Computed values

amorphous oxide of In and Zn in the atomic ratio 5:1, Zn atom (bonded to 5 O at 1.92 to 2.14 Å), pristine, quenched model 7 by HSE06 on r2SCAN geometries (remark: such values missed their lab check; a learned potential made the glass; the sign means little, as η is near 1) → ⁶⁷Zn C_Q -22.9 MHz
amorphous oxide of In and Zn in the atomic ratio 1:2, Zn atom (bonded to 4 O at 1.99 to 2.10 Å), pristine, quenched model 6 by r2SCAN (remark: such values missed their lab check; a learned potential made the glass) → ⁶⁷Zn C_Q 15.4 MHz, quadrupolar asymmetry 0.13
amorphous Ga-Zn oxide (Ga:Zn = 1:2), Zn atom (bonded to 4 O; 3.87 Å from the defect) at an O vacancy holding one H (charge -1; as H on metal; the missing O was bonded to 3 Ga; nearest metals Ga at 1.5 Å, Ga at 1.9 Å, Ga at 2.0 Å, Zn at 2.5 Å and Zn at 3.4 Å) by LAK on r2SCAN geometries (remark: such values missed their lab check; a learned potential made the glass; it may ionize in a larger cell; metals trap two of the electrons, and in HSE06 such forms are almost never as stable as charge +1) → ⁶⁷Zn C_Q -13.0 MHz
amorphous oxide of In and Zn in the atomic ratio 1:5, Zn atom (bonded to 4 O; 3.64 Å from the defect) at an O vacancy holding one H (charge -1; as H on metal; the missing O was bonded to 1 In and 3 Zn; nearest metals Zn at 1.7 Å, Zn at 1.9 Å, In at 2.1 Å, Zn at 2.6 Å and Zn at 2.9 Å) by r2SCAN (remark: such values missed their lab check; a learned potential made the glass; it may ionize in a larger cell; metals trap two of the electrons, and in HSE06 such forms are almost never as stable as charge +1) → ⁶⁷Zn C_Q 27.6 MHz, quadrupolar asymmetry 0.47
amorphous In-Ga-Zn-O (In:Ga:Zn = 2:1:1), Zn atom (bonded to 5 O; to 4 O without the defect; 3.54 Å from the defect) at an O vacancy with one H 2.6 Å away (charge -1; as H on metal; the missing O was bonded to 2 In and 2 Zn; the metals nearest to the vacant site are Zn at 1.6 Å, In at 1.9 Å, In at 2.1 Å, Zn at 2.5 Å and Zn at 3.5 Å) by r2SCAN (remark: such values missed their lab check; a learned potential made the glass; metals trap two of the electrons, and in HSE06 such forms are almost never as stable as charge +1) → ⁶⁷Zn C_Q 13.0 MHz, quadrupolar asymmetry 0.65
amorphous In-Ga-Zn oxide (In:Ga:Zn = 5:1:6), Zn atom (bonded to 4 O; 3.12 Å from the defect) at interstitial H (charge -1; as H on metal; nearest metals Zn at 1.7 Å, Zn at 1.9 Å, In at 2.3 Å, Zn at 2.5 Å and Zn at 3.1 Å) by r2SCAN (remark: such values missed their lab check; a learned potential made the glass; usually not the lowest form at this charge; includes a lasting rearrangement of the glass) → ⁶⁷Zn C_Q -14.2 MHz, quadrupolar asymmetry 0.29
amorphous oxide of Ga and Zn in the atomic ratio 1:5, Zn atom (bonded to 4 O; 3.98 Å from the defect) at an O vacancy (charge 0; the missing O was bonded to 5 Zn; nearest metals Zn at 1.9 Å, Zn at 2.0 Å, Zn at 2.1 Å, Zn at 2.4 Å and Zn at 2.6 Å) by HSE06 on r2SCAN geometries (remark: such values missed their lab check; a learned potential made the glass; the sign means little, as η is near 1) → ⁶⁷Zn C_Q 25.2 MHz
amorphous In-Ga-Zn oxide (In:Ga:Zn = 3:2:1), Zn atom (bonded to 5 O at 1.89 to 2.48 Å), defect-free, quenched sample 8 by r2SCAN (remark: such values missed their lab check; a learned potential made the glass) → ⁶⁷Zn C_Q -33.1 MHz, quadrupolar asymmetry 0.51
amorphous oxide of Ga and Zn in the atomic ratio 2:1, Zn atom (bonded to 4 O; 3.14 Å from the defect) at interstitial H (charge -1; as H on metal; nearest metals Ga at 1.5 Å, Ga at 2.6 Å, Ga at 2.8 Å, Ga at 3.1 Å and Zn at 3.1 Å) by LAK on r2SCAN geometries (remark: such values missed their lab check; a learned potential made the glass; usually not the lowest form at this charge; includes a lasting rearrangement of the glass; the sign means little, as η is near 1) → ⁶⁷Zn C_Q -16.0 MHz
amorphous Ga-Zn oxide (Ga:Zn = 1:1), Zn atom (neighbours O at 1.92, 1.95, 2.02 and 2.11 Å; nearest metal Ga at 2.83 Å; 3.29 Å from the defect) at an O vacancy (charge +2; the missing O was bonded to 3 Ga; nearest metals Ga at 1.8 Å, Ga at 1.8 Å, Ga at 2.3 Å, Zn at 3.3 Å and Zn at 3.4 Å) by LAK on r2SCAN geometries (remark: such values missed their lab check; a learned potential made the glass; includes a lasting rearrangement of the glass) → ⁶⁷Zn C_Q -21.2 MHz, quadrupolar asymmetry 0.63
amorphous In-Ga-Zn-O (In:Ga:Zn = 2:1:2), Zn atom (bonded to 4 O; 3.71 Å from the defect) at interstitial H (charge -1; as H on metal; nearest metals Zn at 1.6 Å, In at 2.1 Å, In at 2.6 Å, In at 3.0 Å and In at 3.4 Å) by r2SCAN (remark: such values missed their lab check; a learned potential made the glass; usually not the lowest form at this charge) → ⁶⁷Zn C_Q -19.0 MHz, quadrupolar asymmetry 0.11
amorphous In-Ga-Zn oxide (In:Ga:Zn = 1:3:6), Zn atom (bonded to 5 O; 3.27 Å from the defect) at interstitial H (charge +1; as a hydroxyl; nearest metals Ga at 2.4 Å, Zn at 2.6 Å, Zn at 2.6 Å, Ga at 2.8 Å and Zn at 3.1 Å) by LAK on r2SCAN geometries (remark: such values missed their lab check; a learned potential made the glass) → ⁶⁷Zn C_Q 11.6 MHz
amorphous InGaZnO4, Zn atom (bonded to 4 O; 3.75 Å from the defect) at an O vacancy (charge +2; the missing O was bonded to 1 In and 2 Zn; nearest metals Zn at 2.0 Å, In at 2.2 Å, Zn at 2.4 Å, Ga at 2.7 Å and Ga at 2.7 Å) by HSE06 on r2SCAN geometries (remark: such values missed their lab check; a learned potential made the glass; the sign means little, as η is near 1) → ⁶⁷Zn C_Q 16.4 MHz
amorphous In-Ga-Zn oxide (In:Ga:Zn = 1:1:2), Zn atom (bonded to 3 O; 3.58 Å from the defect) at an O vacancy (charge 0; the missing O was bonded to 2 Ga and 1 Zn; nearest metals Ga at 1.5 Å, Ga at 1.7 Å, Zn at 2.0 Å, Zn at 3.5 Å and Ga at 3.6 Å) by HSE06 on r2SCAN geometries (remark: such values missed their lab check; a learned potential made the glass) → ⁶⁷Zn C_Q 54.1 MHz
amorphous In-Zn oxide (In:Zn = 1:1), Zn atom (bonded to 4 O; 3.39 Å from the defect) at an O vacancy (charge +2; the missing O was bonded to 1 In and 2 Zn; nearest metals Zn at 2.0 Å, Zn at 2.1 Å, In at 2.2 Å, Zn at 3.4 Å and Zn at 3.6 Å) by LAK on r2SCAN geometries (remark: such values missed their lab check; a learned potential made the glass) → ⁶⁷Zn C_Q -27.5 MHz
amorphous oxide of In and Zn in the atomic ratio 1:3, Zn atom (neighbours O at 1.96, 2.08, 2.09 and 2.22 Å; H at 1.88 Å; nearest metal Zn at 2.96 Å; 1.88 Å from the defect) at an O vacancy holding one H (charge +1; as H on metal; the missing O was bonded to 4 Zn; nearest metals Zn at 1.9 Å, Zn at 2.0 Å, Zn at 2.0 Å, Zn at 3.0 Å and Zn at 3.5 Å) by LAK on r2SCAN geometries (remark: such values missed their lab check; a learned potential made the glass) → ⁶⁷Zn C_Q 13.5 MHz, quadrupolar asymmetry 0.69
amorphous In-Ga-Zn-O (In:Ga:Zn = 1:1:4), Zn atom (bonded to 4 O and 1 H; to 5 O without the defect; 1.90 Å from the defect) at an O vacancy holding one H (charge +1; as H on metal; the missing O was bonded to 2 In and 2 Zn; nearest metals In at 1.9 Å, Zn at 2.0 Å, Zn at 2.2 Å, In at 3.0 Å and Ga at 3.0 Å) by LAK on r2SCAN geometries (remark: such values missed their lab check; a learned potential made the glass) → ⁶⁷Zn C_Q 6.8 MHz
amorphous In-Zn oxide (In:Zn = 2:1), Zn atom (bonded to 4 O; to 5 O without the defect; 2.84 Å from the defect) at interstitial H (charge -1; as H on metal; nearest metals Zn at 1.7 Å, In at 1.9 Å, Zn at 2.8 Å, Zn at 3.0 Å and Zn at 3.4 Å) by r2SCAN (remark: such values missed their lab check; a learned potential made the glass; usually not the lowest form at this charge; includes a lasting rearrangement of the glass; the sign means little, as η is near 1) → ⁶⁷Zn C_Q 24.6 MHz, quadrupolar asymmetry 0.90
amorphous In-Ga-Zn-O (In:Ga:Zn = 2:1:3), Zn atom (bonded to 4 O; 3.86 Å from the defect) at an O vacancy holding two H (charge 0; as two H on metals; the missing O was bonded to 3 In and 1 Zn; nearest metals In at 2.0 Å, In at 2.1 Å, Zn at 2.5 Å, In at 2.6 Å and Zn at 3.2 Å) by r2SCAN (remark: such values missed their lab check; a learned potential made the glass) → ⁶⁷Zn C_Q 23.1 MHz, quadrupolar asymmetry 0.32
amorphous In-Ga-Zn oxide (In:Ga:Zn = 1:3:2), Zn atom (bonded to 5 O; 2.54 Å from the defect) at interstitial H (charge +1; as a hydroxyl; nearest metals Ga at 2.3 Å, Zn at 2.4 Å, Zn at 2.5 Å, Zn at 2.7 Å and Ga at 2.9 Å) by LAK on r2SCAN geometries (remark: such values missed their lab check; a learned potential made the glass; includes a lasting rearrangement of the glass) → ⁶⁷Zn C_Q -16.4 MHz